Computed values

r²SCAN on HSE06 geometries run on diamond cubic elemental silicon in No. 227, indium–gallium defect pair (In_Si–Ga_Si), charge -1, spin 1/2, about C3v symmetry, nucleus: Ga with 3 Si at 2.36 to 2.37 Å and 1 In at 2.68 Å, part of the defect and with the most spin finished: Voronoi atomic spin population ρ = 0.267 electrons